1. rhombohedral AgHgF3 (R3c): DFT-r2SCAN average volume per atom 14.6 A^3/atom
2. Pd3Bi4 (C2/m): DFT-r2SCAN average volume per atom 23.7 A^3/atom
3. monoclinic Cs2Hg3C22 (P2/m): DFT-r2SCAN average volume per atom 14.2 A^3/atom
4. monoclinic LiAlGeSiN4 (Pc): DFT-r2SCAN average volume per atom 10.2 A^3/atom
5. Cu3Ta4O12 (Im-3): r2SCAN+U average volume per atom 11.4 A^3/atom
6. orthorhombic Sc6SbSe4 (Cmcm): DFT-r2SCAN average volume per atom 21.4 A^3/atom
7. Cu4As7TeO24 (C2): DFT-r2SCAN average volume per atom 10.3 A^3/atom
8. cubic HgBe31Te32 (P-43m): DFT-r2SCAN average volume per atom 23.1 A^3/atom
9. tetragonal BaCdSi (P4/nmm): optB86b-vdW average volume per atom 27.7 A^3/atom
10. orthorhombic HfTi2Al (Cmcm): DFT-r2SCAN average volume per atom 17.9 A^3/atom
11. cubic Os2VAl (Fm-3m): DFT-r2SCAN average volume per atom 13.5 A^3/atom
12. monoclinic SiB4CP4 (Cm): r2SCAN+rVV10 average volume per atom 11.4 A^3/atom
13. Al2SnTe4 (I422): r2SCAN+rVV10 average volume per atom 31.2 A^3/atom
14. FrPaO3 (Pm-3m): DFT-r2SCAN average volume per atom 17.7 A^3/atom
15. CsScReIr4As2 (P4/mmm): DFT-r2SCAN average volume per atom 20.2 A^3/atom
16. rhombohedral AcO (R-3m): r2SCAN+rVV10 average volume per atom 23.1 A^3/atom